First-principles data

At the DFT (r2SCAN) level, AlAs<sub>4</sub>Ga<sub>4</sub>P (Imm2, no. 44) shows a hole mass (harmonic mean over directions) of 0.186 m_e.